Calculated properties

| crystal | space group | system | method | density of states within about 0.4 eV of the Fermi level [states/eV per atom] |
|---|---|---|---|---|
| MoReS2Te2 | Imm2 | Bi substituting for Re, 1 in 4 | LDA | 0.453 |